First-principles data

Formula	Symmetry	Method	net spin moment [Bohr magnetons per atom]
V2O5 (divanadium pentoxide)	No. 1	r2SCAN meta-GGA	0.00
Ga12P10Se2S	No. 8	HSE06 hybrid DFT	0.00